Calculated properties

- beta-quartz GeO2: SevenNet-l3i5 (machine-learned potential) energy relative to the P3221 structure 57.85 meV/atom
- fluorite-type SiO2 [Fm-3m]: BKS (force field) energy relative to the P3221 structure 806.5 meV/atom
- Se [C2/m]: WC (remark: doubtful: it includes the strain energy of another functional's geometry) energy relative to the P3221 structure 88.94 meV/atom